Simulation summary

Formula & Symmetry & System & Theory & Remark & Result & lab value \\
\hline
Nb-Mo-Ga compound NbMoGa$_6$ & P4/mmm, tetragonal & with the lattice vectors of NbMoAl$_6$ & DFT-r2SCAN & - & transverse speed of sound in a polycrystal 3.245 km/s; elastic Debye temperature 431.7 K & - \\
Nb-Mo compound NbMo$_7$ & P4/mmm, tetragonal & at p = 5 GPa & revTPSS & - & volume 15.5 Å³ per atom & - \\
Cu$_2$Co$_3$Ho & P6/mmm & - & BLYP+U & - & net magnetic moment 1.25 μB per atom & - \\
ScCsSe2 & R-3m & - & DFT-PBEsol & - & elastic Debye temperature 247.5 K & - \\
Ge$_8$SiC$_7$ & P3m1, trigonal & at p = 1.5 GPa & DFT (LDA) & - & volume 12.6 Å³ per atom & - \\
CaRuC & P4/nmm & - & DFT-HSE06 & - & density of states within about 0.2 eV of the Fermi level 0.179 states/eV per atom; shear modulus (Hill average) 42.23 GPa; Young's modulus (Hill average) 104.3 GPa; elastic constant C11 204.1 GPa; elastic constant C12 78.85 GPa; elastic constant C13 14.12 GPa & - \\
Al$_2$MgGeO$_6$ & R3, rhombohedral & - & DFT-r2SCAN & - & formation energy -2.86 eV per atom & - \\
Ta2CN & I41/amd & - & DFT-r2SCAN & - & formation energy -0.88 eV per atom & - \\
AlYGeO$_5$ & Pbam, orthorhombic & ε$_{biax}$ = +4.5% in the (010) plane & DFT-PBEsol & - & energy relative to the unstrained cell 39.78 meV/atom; mean in-plane stress, positive in tension 12.21 GPa & - \\
Ta-W-Ru compound Ta$_4$W$_3$Ru & C2/m, monoclinic & - & MACE-MPA-0 (machine-learned potential) & - & shear modulus (Hill average) 116.5 GPa; Young's modulus (Hill average) 308.5 GPa; highest zone-centre vibration of the computed cell 191.3 cm⁻¹; energy relative to the Pmmm order 2.186 meV/atom; Poisson's ratio (Hill average) 0.324; longitudinal speed of sound in a polycrystal 5.134 km/s & - \\
Co-Ni-Ta-Ti compound Co$_6$NiTa$_2$Ti$_2$ & P3m1, trigonal & - & DFT-HSE06 & - & volume 12.6 Å³ per atom & - \\
Mg4Sc5Ni & P4/mmm & -1% uniaxial strain along [001] & MACE-MPA-0 (machine-learned potential) & - & volume 22.1 Å³ per atom & - \\
beta-Li$_3$PO$_4$ & - & uniaxially strained by -3% along [100], zero transverse strain & DFT-PBEsol & - & mean distance to the nearest neighbour 1.684 Å; shortest distance from P to its first shell of neighbours 1.548 Å; longest distance from P to its first shell of neighbours 1.553 Å & - \\
cesium calcium iodide CsCaI$_3$ & Cmcm, orthorhombic & - & DFT-HSE06 & - & density 4.034 g/cm³; mean distance to the nearest neighbour 3.299 Å; lattice constant a 4.687 Å; lattice constant b 16.17 Å; lattice constant c 12.03 Å; mean distance from the Ca site to its 6 nearest neighbours 3.165 Å & CsCaI3 (Pnma): density 4.1 g/cm³ (single crystal) \\
lanthanum nickel zinc oxide La$_2$NiZnO$_6$ & R$\bar{3}$, rhombohedral & - & rSCAN & doubtful & hole mass (harmonic mean over directions) 1.173 m_e & - \\
RbNa2Au3BiSb & R3m & - & AM05 & - & computed band gap 0.28 eV & - \\
AlAsSiS & P3m1, trigonal & ε$_{biax}$ = +0.5% in the (0001) plane & r2SCAN+D3(BJ) & - & volume 22.6 Å³ per atom & - \\
Ba2CaCu2Tl2O8 & I4/mmm & at 12 GPa & DFT-r2SCAN & - & lattice constant a 3.740 Å; lattice constant c 28.74 Å; density 8.087 g/cm³; mean distance to the nearest neighbour 2.073 Å; shortest distance from Ca to its first shell of neighbours 2.397 Å; longest distance from Ca to its first shell of neighbours 2.397 Å & Ba2CaCu2Tl2O8 (I4/mmm) at ambient pressure: a = 3.855, c = 29.318 Å (some Tl/Ca site mixing), density 7.46 g/cm³ \\
Cu$_2$MgSiSSe$_3$ & Cm, monoclinic & ε$_{biax}$ = +0.8% in the (001) plane & DFT-PBEsol & - & hole mass (harmonic mean over directions) 0.392 m_e; energy relative to the unstrained cell 0.644 meV/atom; mean in-plane stress, positive in tension 0.622 GPa & - \\
Hg$_2$Mg$_2$SSe$_3$ & R3m, rhombohedral & - & DFT-HSE06 & - & computed smallest direct gap 0.885 eV & - \\
Ga$_2$GeN & P6$_3$/mmc, hexagonal & - & LDA (VWN) & - & density of states within about 0.2 eV of the Fermi level 0.357 states/eV per atom & - \\
ZnV$_4$C$_2$As & P$\bar{6}$m2, hexagonal & ε_[11$\bar{2}$0] = +0.75%, uniaxial & DFT-r2SCAN & - & volume 11.9 Å³ per atom & - \\
C$_3$H$_5$N$_9$ & P$\bar{1}$, triclinic & - & HSE06+D3 & - & longest distance from H to its first shell of neighbours 1.092 Å & - \\
sodium titanium nitride Na$_2$TiN$_2$ & P$\bar{3}$m1, trigonal & - & DFT-r2SCAN & - & volume 15.0 Å³ per atom & - \\
MoIrSi & Pnma & on the lattice of MoCoSi & DFT-PBEsol & - & density of states within about 0.4 eV of the Fermi level 0.606 states/eV per atom & - \\
nickel gallium selenide Ni$_5$GaSe$_2$ & I4/mmm, tetragonal & ε$_{biax}$ = -2% in the (001) plane & r2SCAN+rVV10 & - & volume 14.1 Å³ per atom & - \\
barium iron bismuth oxide Ba$_7$FeBi$_2$O$_2$ & I4/mmm, tetragonal & - & DFT-r2SCAN & - & density 5.735 g/cm³; mean distance to the nearest neighbour 2.998 Å; lattice constant a 5.374 Å; mean distance from the Fe site to its 12 nearest neighbours 3.840 Å & - \\
yttrium titanium nitride Y$_3$TiN & Pm$\bar{3}$m, cubic & - & PET-OMat-S (machine-learned potential) & - & formation energy -0.49 eV per atom & - \\
manganese mercury carbide Mn$_2$HgC & R$\bar{3}$m, rhombohedral & - & PBEsol+DMFT & - & largest lasting moment of a d shell in the paramagnet 2.237 μB; largest instantaneous moment of a d shell 2.796 μB & - \\
Mg2RuCu & P4/mmm & +2% biaxial strain in the (110) plane & HISS & - & volume 15.2 Å³ per atom & - \\
TiO$_2$(B) & C2/m, monoclinic & ε_[100] = -1%, uniaxial & DFT-PBEsol & - & hole mass (harmonic mean over directions) 3.728 m_e; energy relative to the unstrained cell 0.874 meV/atom; uniaxial stress, positive in tension -2.096 GPa & unstrained TiO2 (anatase, I41/amd): hole mass 0.8 m_e \\
La2Sb2O4I3Br & I4mm & - & MACE-MPA-0+D3(BJ) (machine-learned potential) & - & lowest optical phonon at the zone centre (negative if imaginary) -132.9 cm⁻¹ & - \\